Computed values

Formula  Case  Theory  Remark  Shortest Si-W distance from the solute [Å]  Shortest Si-Ti distance from the solute [Å]  Shortest Si-N distance from the solute [Å]  Bader charge of the Si solute [e]  Voronoi volume of the Si solute [Å³]
Si at the coincidence interface of W(001) with TiN(001)  most stable site, one solute atom per 0.80 nm², matched at 8:9 surface cells, rotated by 45°, TiN strained by -0.2% and -0.2%  r²SCAN  an idealized interface, with no sites tried inside the TiN  2.54  2.62  3.18  -0.65  15.5